Computed values

[LDA] AsBrMo [R3m] (remark: without LO-TO splitting): top optical phonon = 312 cm⁻¹
[LDA] CCr4Mo4N7 [P3m1] (remark: doubtful): calculated band gap = 0.0 eV
[GGA-PBEsol] brookite TiO2 [Pbca], -1.6% biaxial strain in the (010) plane: lattice constant a = 5.044 Å, lattice constant b = 9.340 Å, lattice constant c = 5.356 Å, density = 4.205 g/cm³, mean distance to the nearest neighbour = 1.873 Å, shortest distance from O to its first shell of neighbours = 1.855 Å [lab value: TiO2 (oP24, Pbca): a = 9.19 Å (on the paper's own axes); unstrained TiO2 (brookite, Pbca): density 4 g/cm³ (arkansite variety, rounded value)]
[GGA-PBE] Al4GaInN6 [P3m1]: hole mass (harmonic mean over directions) = 0.771 m_e
[GGA-PBEsol] InAlO3 [R32], +0.75% uniaxial strain along [0001]: mean transverse strain = -0.171 %
[PET-OMAD-S (machine-learned potential)] Ga6InSb7 [R3m] (remark: without LO-TO splitting): top optical phonon = 215 cm⁻¹
[PET-OMAD-S (machine-learned potential)] GePt8Si7 [Cm], +1% biaxial strain in the (010) plane: volume = 15 Å³ per atom
[r²SCAN] GeTiO4 [P312], -1% biaxial strain in the (0001) plane: lattice constant a = 5.518 Å, lattice constant c = 9.445 Å, density = 2.460 g/cm³, mean distance to the nearest neighbour = 1.752 Å, shortest distance from Ge to its first shell of neighbours = 1.721 Å, longest distance from Ge to its first shell of neighbours = 1.740 Å